DFT results

Crystal  Symmetry  Case  Theory  Remark  ΔEf [eV]
Bi2 Ge1 Te4  R-3m  neutral germanium self-interstitial (Ge_{i}), 28-atom supercell, elemental reference states  optB88-vdW  doubtful: it includes the strain energy of another functional's geometry  2.03